When Nb on Sn's site next to a vacancy of Sn in rutile SnO2 (space group P42/mnm) (charge -2, spin 1/2, about C1 symmetry, nucleus: Sn with 6 O at 2.04 to 2.08 Å, 3.98 Å from the atom with the most spin) is calculated with PBEsol on HSE06 geometries (remark: the isotropic part lacks core polarization), the isotropic component of the tin-119 hyperfine tensor is 32.4 MHz and the ¹¹⁹Sn dipolar hyperfine coupling T (A∥ = a_iso + 2T) is -0.35 MHz.